{"formula": "InHo2Ge2(100) surface", "sg": "P4/mbm, no. 127", "case": "another cut", "xc": "r²SCAN", "γ_surf [J m-2]": 0.8}
{"formula": "TaSrO3(111) surface", "sg": "Pnma, no. 62", "xc": "r²SCAN", "γ_surf [J m-2]": 1.2}
{"formula": "Mg3Ta4O12F2", "sg": "P3", "case": "(01-11) surface", "xc": "r²SCAN", "γ_surf [J m-2]": 1.2}
{"formula": "NiB(100) surface", "sg": "Pnma, no. 62", "case": "no spin", "xc": "r²SCAN", "γ_surf [J m-2]": 2.0}
{"formula": "YCsTe4(110) surface", "sg": "I4/mcm, no. 140", "xc": "r2SCAN+rVV10", "γ_surf [J m-2]": 0.4}
{"formula": "SrTi2O5", "sg": "Pbam", "case": "(010) surface", "xc": "r²SCAN", "γ_surf [J m-2]": 1.1}
{"formula": "Zr3Si2C2(10-11) surface", "sg": "P-3m1, no. 164", "xc": "GGA-PBEsol", "γ_surf [J m-2]": 1.7}
{"formula": "Al6ZnOs4Si(111) surface", "sg": "C2, no. 5", "xc": "r²SCAN", "remark": "may be polar", "γ_surf [J m-2]": 2.2}
{"formula": "Ni4ScSi(110) surface", "sg": "Cmmm, no. 65", "case": "no spin", "xc": "GGA-PBEsol", "γ_surf [J m-2]": 2.2}
{"formula": "Y6Mg3O2N2Se6F2", "sg": "P-1", "case": "(111) surface", "xc": "r2SCAN+rVV10", "γ_surf [J m-2]": 0.7}
{"formula": "Be2GeTe4(101) surface", "sg": "I-42m, no. 121", "xc": "r2SCAN+rVV10", "γ_surf [J m-2]": 0.5}
{"formula": "Nb12Sn7O44(100) surface", "sg": "P-1, no. 2", "xc": "r²SCAN", "γ_surf [J m-2]": 1.1}
{"formula": "Al2Si2O7", "sg": "P-31m", "case": "(10-10) surface", "xc": "r²SCAN", "γ_surf [J m-2]": 1.4}
{"formula": "Re2ZnO8(01-11) surface", "sg": "P-3m1, no. 164", "xc": "r²SCAN", "γ_surf [J m-2]": 0.2}
{"formula": "MnFe6Al", "sg": "Cmmm", "case": "(021) surface", "xc": "r²SCAN", "γ_surf [J m-2]": 2.5}
{"formula": "TaCoSr2O6(31-1) surface", "sg": "Cm, no. 8", "xc": "r²SCAN", "γ_surf [J m-2]": 1.1}
{"formula": "SnGe2(10-14) surface", "sg": "P-3m1, no. 164", "xc": "r²SCAN", "γ_surf [J m-2]": 0.9}
{"formula": "ZrSc4N5(001) surface", "sg": "I4/mmm, no. 139", "xc": "GGA-PBEsol", "γ_surf [J m-2]": 1.4}
{"formula": "ErPd3Ge2", "sg": "C2/m", "case": "(11-3) surface", "xc": "r²SCAN", "γ_surf [J m-2]": 1.2}
{"formula": "MnWSb7(BF4)7F36", "sg": "Cmm2", "case": "(001) surface", "xc": "r2SCAN+rVV10", "γ_surf [J m-2]": 0.1}
{"formula": "Ca23HgSb8B8O24(11-22) surface", "sg": "P-6m2, no. 187", "xc": "r²SCAN", "remark": "perhaps lowered by a distortion", "γ_surf [J m-2]": 1.1}
{"formula": "scheelite SrWO4", "sg": "I41/a", "case": "(101) surface", "xc": "r²SCAN", "γ_surf [J m-2]": 0.7}
{"formula": "Zn2CuSr3Si3(001) surface", "sg": "Cmcm, no. 63", "xc": "LDA", "γ_surf [J m-2]": 1.1}
{"formula": "GaIr4Sc5(130) surface", "sg": "P4/m, no. 83", "xc": "r²SCAN", "γ_surf [J m-2]": 1.8}
{"formula": "Ga3NiYGe(118) surface", "sg": "I4mm, no. 107", "case": "no spin", "xc": "r²SCAN", "γ_surf [J m-2]": 1.1}
{"formula": "D019 Mg0.25Cd0.75(11-20) surface", "sg": "P63/mmc, no. 194", "xc": "r2SCAN+rVV10", "γ_surf [J m-2]": 0.8}
{"formula": "BeCo3U2(11-23) surface", "sg": "P63/mmc, no. 194", "case": "no spin", "xc": "GGA-PBEsol", "γ_surf [J m-2]": 2.7}
{"formula": "Al4Ga3SbAs4P2(172) surface", "sg": "Imm2, no. 44", "xc": "r²SCAN", "γ_surf [J m-2]": 0.8}
{"formula": "GaCu2BTe4(103) surface", "sg": "I-42m, no. 121", "xc": "r2SCAN+rVV10", "γ_surf [J m-2]": 0.6}
{"formula": "Ti3Fe9Al4", "sg": "P4/mmm", "case": "(001) surface", "xc": "r²SCAN", "γ_surf [J m-2]": 2.0}
{"formula": "Au4Li2Cs(001) surface", "sg": "P4/mmm, no. 123", "xc": "GGA-PBEsol", "γ_surf [J m-2]": 0.2}
{"formula": "Ta2C(110) surface", "sg": "Pbcn, no. 60", "xc": "r²SCAN", "γ_surf [J m-2]": 3.5}